DFT results

harmonic transition-state theory on rev-vdW-DF2 run on reaction Ru(C2H5)* + H* → Ru* + C2H6* on Ru(10-15) (remark: this method missed its lab check on barriers) finished: log₁₀(k_1/s⁻¹), forward step, per site with θ = 1 for each adsorbed reactant, T = 200 °C = 0.3, log₁₀(k_1/s⁻¹), forward step, per site with θ = 1 for each adsorbed reactant, T = 300 °C = 2.7, log₁₀(k_1/s⁻¹), forward step, per site with θ = 1 for each adsorbed reactant, T = 400 °C = 4.3, 300 °C reverse rate constant per site at unit coverages, log10(k/s⁻¹) = 7.1
harmonic transition-state theory on r2SCAN+rVV10//rev-vdW-DF2 run on reaction Rh(acac)* → Rh* + acac* on Rh(111), acac: acetylacetonate (remark: the same calculation in rev-vdW-DF2 missed its lab check on barriers; the saddle has no imaginary mode on a rigid slab; the slab's lower magnetic state isn't used) finished: log10(k_1/s⁻¹), forward step, T = 200 °C = 7.6, log10(k_1/s⁻¹), forward step, T = 300 °C = 8.4, log10(k_1/s⁻¹), forward step, T = 400 °C = 8.9, 300 °C reverse rate constant per site at unit coverages, log10(k/s⁻¹) = 10.1
harmonic transition-state theory on rev-vdW-DF2 run on surface reaction C2H5* + O* ⟶ CH3CH* + OH* on the Mo(321) slab (remark: this method missed its lab check on barriers) finished: log₁₀(k_1/s⁻¹), forward step, per site with θ = 1 for each adsorbed reactant, T = 200 °C = 0.3, log₁₀(k_1/s⁻¹), forward step, per site with θ = 1 for each adsorbed reactant, T = 300 °C = 2.4, log₁₀(k_1/s⁻¹), forward step, per site with θ = 1 for each adsorbed reactant, T = 400 °C = 3.9, 300 °C reverse rate constant per site at unit coverages, log10(k/s⁻¹) = 8.3
harmonic transition-state theory on optB88-vdW//rev-vdW-DF2 run on dissociation of adsorbed N2H4 into adsorbed NH2NH and H on F-precovered Ir(111) (13.6 F atoms per nm²), 1.03 nm² of surface per periodic cell (remark: the same calculation in rev-vdW-DF2 missed its lab check on clean surfaces' barriers) finished: log10(k_1/s⁻¹), forward step, T = 200 °C = -10.2, log10(k_1/s⁻¹), forward step, T = 300 °C = -6.0, log10(k_1/s⁻¹), forward step, T = 400 °C = -3.1, 300 °C reverse rate constant per site at unit coverages, log10(k/s⁻¹) = 2.5
harmonic transition-state theory on rev-vdW-DF2 run on elementary step CH2NH* + * → CHNH* + H* on Ni(111) (remark: this method missed its lab check on barriers) finished: log10(k_1/s⁻¹), forward step, T = 200 °C = 11.2, log10(k_1/s⁻¹), forward step, T = 300 °C = 11.5, log10(k_1/s⁻¹), forward step, T = 400 °C = 11.8, 300 °C reverse rate constant per site at unit coverages, log10(k/s⁻¹) = 7.3, log10 of the fraction of gas-phase collisions with the surface that lead to reaction at 300 °C = 0.0
harmonic transition-state theory on RPBE//rev-vdW-DF2 run on the reaction Ta(N(CH3)2)2(NH)* + H* → Ta(N(CH3)2)(NH)* + HN(CH3)2* on N-terminated ε-TaN(10-11) (remark: the saddle is only one stage's, and another may be higher; DFT didn't follow the whole path) finished: log₁₀(k_1/s⁻¹), forward step, per site with θ = 1 for each adsorbed reactant, T = 200 °C = -11.7, log₁₀(k_1/s⁻¹), forward step, per site with θ = 1 for each adsorbed reactant, T = 300 °C = -7.2, log₁₀(k_1/s⁻¹), forward step, per site with θ = 1 for each adsorbed reactant, T = 400 °C = -4.1, 300 °C reverse rate constant per site at unit coverages, log10(k/s⁻¹) = 4.3